| crystal | space group | system | functional | remark | result |
|---|---|---|---|---|---|
| monoclinic Cl (chlorine) | P2$_{1}$/c, no. 14 | at 4.5 GPa | rVV10 | - | lowest zone-centre optic mode frequency (negative when imaginary) 100.5 1/cm |
| MgSc2C | R-3m | - | r2SCAN | without LO-TO splitting | maximum zone-center phonon frequency (no LO-TO splitting) 488 1/cm |